DFT results

compound, symmetry, system, functional, remark, result, expt.
AlB2-type TaB2, -, uniaxially strained by -2.4% along [11-20], PBEsol, -, lattice constant a 3.072 Å; lattice constant c 3.319 Å; density 12.57 g/cm³; mean distance to the nearest neighbour 1.972 Å; shortest distance from Ta to its first shell of neighbours 2.412 Å; longest distance from Ta to its first shell of neighbours 2.438 Å, "unstrained TaB2 (AlB2 type, P6/mmm): density 12.6 g/cm³ (X-ray density); unstrained TaB2 (hexagonal, P6/mmm): a = 3.085 Å"
ordered Si0.5Sn0.5, "P-6m2, No. 187", -, PET-OMAD-S (machine-learned potential), without LO-TO splitting, highest zone-center phonon frequency 423 cm⁻¹, -